LiBiO$_{3}$ (lithium bismuthate) (space group R3c), at the lattice parameters of LiNbO$_{3}$ | HSE06@PBE | theoretical energy band gap: 2.17 eV [observed: unstrained LiBiO3 (Pccn): optical gap 1.8 eV (diffuse reflectance)]
AsS (arsenic(II) sulfide) (space group P-3m1) | rVV10 | theoretical energy band gap: 0.00 eV [observed: AsS (realgar, P21/c): band gap 2.5 eV]
Fe$_{2}$Ir$_{5}$ (space group Immm) | PBEsol+DMFT (remark: not the ground state) | theoretical energy band gap: 0.00 eV
Cu2V2Se3S3 (space group Pm), +0.75% uniaxial strain along [001] | rev-vdW-DF2 | theoretical energy band gap: 0.00 eV
Li2CoCrO4 (space group C2/m), +1.5% uniaxial strain along [001], other dimensions held | DFT-HSE06 | theoretical energy band gap: 3.74 eV
NiAuSn$_{2}$ (space group P2$_{1}$/m) | HSE12s | theoretical energy band gap: 0.00 eV
Sc$_{2}$S$_{2}$Te (space group Immm), biaxially strained by +3% in the (001) plane | QSGW | theoretical energy band gap: 2.55 eV
ZrPt$_{3}$Se$_{5}$Te$_{3}$ (space group P3m1) | r2SCAN+rVV10 | theoretical energy band gap: 0.00 eV
MnP-type molybdenum monoarsenide | optB88-vdW | theoretical energy band gap: 0.00 eV
Sn$_{5}$Te$_{7}$ (space group P-3m1) | DFT (LDA) | theoretical energy band gap: 0.00 eV
ordered CaAl$_{1.5}$Ga$_{2.5}$ (space group Pm) | HSE12+SOC | theoretical energy band gap: 0.00 eV
In$_{2}$Bi$_{3}$Sb (space group P-6m2) | SCAN | theoretical energy band gap: 0.00 eV
Cu$_{6}$GaSb (space group Pmm2), P = 10 GPa | r2SCAN+D3(BJ) | theoretical energy band gap: 0.00 eV
Sc$_{2}$BiSbSe$_{6}$ (space group Cm), +1.5% [001]/[010] shear strain | HSE06+D3 (remark: doubtful: the k-points may have missed a band edge, or a crossing of bands) | theoretical energy band gap: 1.47 eV
Re$_{2}$MoTe$_{6}$ (space group P-6m2) | DFT-HSE06 | theoretical energy band gap: 0.00 eV
HfTiS3Se (space group Pm), +0.5% biaxial strain in the (100) plane | HSE06+D3 | theoretical energy band gap: 0.83 eV